crystal; system; method; distance from the Au atom to its nearest neighbour, Si (charge +1) [Å]; distance from the Au atom to its nearest neighbour, Si (charge 0) [Å]; distance from the Au atom to its nearest neighbour, Si (charge -1) [Å]
B20 ruthenium monosilicide; Au interstitial; DD-RSH-CAM; 2.22; 2.22; 2.22